Calculated properties

At the DFT (r2SCAN) level, CaMg6Zn6 (space group Immm, No. 71) shows a reflectance (450 nm) of 78 %, a reflectance (550 nm) of 79 %, a reflectance (633 nm) of 80 % and a reflectance (650 nm) of 80 %.
At the DFT (r2SCAN) level, ScZrGe2 (space group P2/c, No. 13) shows a reflectance (450 nm) of 47 %, a reflectance (550 nm) of 47 %, a reflectance (633 nm) of 51 % and a reflectance (650 nm) of 51 %.